Computed values

- L12 Fe$_3$Ge, -1.5% uniaxial strain parallel to [110]: r²SCAN magnetization M 1.95 μB/atom; vs measured: unstrained Fe3Ge (cubic, Pm-3m): saturation moment per atom 1.65 μB